Simulation summary

InGaZnO4 in the amorphous state, O atom (bonded to 2 In and 2 Zn; 2.82 Å from the defect) at an O vacancy (charge 0; the missing O was bonded to 3 In and 1 Ga; nearest metals Ga at 1.4 Å, In at 1.9 Å, In at 2.2 Å, In at 2.6 Å and Ga at 3.4 Å) by r2SCAN (remark: such values missed their lab check; a learned potential made the glass) → ¹⁷O C_Q 3.36 MHz, quadrupole asymmetry parameter η 0.41